Simulation summary

With r²SCAN, we obtain for SnGe2 [P-3m1] a lowest Γ-point phonon frequency excluding acoustic modes (imaginary reported as negative) of 43.43 cm^-1.